First-principles data

* the reaction cyclo[SiSiSi]* → SiSiSi* on Ru(10-15): harmonic transition-state theory on rev-vdW-DF2 (remark: this method missed its lab check on barriers; an adsorbate's atoms are at most weakly bonded to each other) log10 of the forward rate coefficient in s⁻¹ at 200 °C 2.5, log10 of the forward rate coefficient in s⁻¹ at 300 °C 4.3, log10 of the forward rate coefficient in s⁻¹ at 400 °C 5.6, log10(k_rev/s⁻¹) at 300 °C -3.5
* amorphous multicomponent oxide with In, Ga and Zn cations in a mole ratio of 2:1:2, In atom (bonded to 6 O at 2.09 to 2.33 Å), pristine, quenched model 2: r2SCAN meta-GGA (remark: such values missed their lab check, which had only other elements; a learned potential made the glass) C_Q (e²qQ/h) of ¹¹⁵In -202 MHz, EFG asymmetry parameter η 0.89
* beta-Si3N4 (space group P63/m), Y on Si's site, charge -1, no free-carrier scattering, 1e20 defects/cm³: HSE06 (partly with r2SCAN force constants) + T-matrix and Boltzmann transport (remark: the same calculation in r2SCAN missed its lab check on dopants that give free carriers; the defect's scattering is probably a little low; this method makes the pure crystal's conductivity far too high) mean defect-induced phonon scattering rate at 2 THz 10 ns⁻¹, mean defect-induced phonon scattering rate at 3 THz 330 ns⁻¹, mean defect-induced phonon scattering rate at 4 THz 440 ns⁻¹, mean defect-induced phonon scattering rate at 6 THz 200 ns⁻¹, mean defect-induced phonon scattering rate at 8 THz 190 ns⁻¹, mean defect-induced phonon scattering rate at 12 THz 160 ns⁻¹
* Σ31 (651)[-111] symmetric tilt grain boundary in fcc Ir: RPBE (remark: the same calculation in r2SCAN missed its lab check) excess energy of the grain boundary per unit area 1.634 J/m2
* amorphous multicomponent oxide with In, Ga and Zn cations in a mole ratio of 2:1:1, O atom (bonded to 2 In, 1 Ga and 1 Zn at 1.93 to 2.16 Å) (the lower in coupling of 2 such), pristine, quenched model 2: LAK on r2SCAN geometries (remark: such values missed their lab check; a learned potential made the glass) ¹⁷O quadrupole coupling C_Q (eQV_zz/h) -2.22 MHz
* gas-phase ion-pair formation e⁻ + BBr3(OMe2) → BBr2(OMe2)⁺ + Br⁻ + e⁻: PBE0-D3(BJ)//ωB97X-D3(BJ) (remark: not checked against measurements) 0 K thermochemical threshold energy 6.14 eV
* bare W(110) slab, one impact of a neutral 25 eV H atom, 0° off normal, aimed 0.1 Å from the uppermost W, initial line of flight 0.10 Å from top W and 1.48 Å from W at depth 2.1 Å, T_sub = 0 K, depth w.r.t. the uppermost host atom (+ below, − above): r2SCAN molecular dynamics (remark: one trajectory, not a mean; leaves out the loss to the electrons, which may be larger) E_k(projectile) at t = 0.1 fs 25.41 eV, E_k(projectile) at t = 1 fs 26.63 eV, E_k(projectile) at t = 1.9 fs 27.11 eV, E_k(projectile) at t = 2.8 fs 14.85 eV, E_k(projectile) at t = 3.4 fs 0.47 eV, E_k(projectile) at t = 4.4 fs 23.06 eV
* rock-salt MgO, hafnium substitutional on magnesium (HfMg), q = +2: r2SCAN meta-GGA (remark: such values missed their lab check) O 1s binding-energy shift from the defect-free crystal in the initial-state approximation (average of 6 atoms 2.1 Å from the defect center) 1.83 eV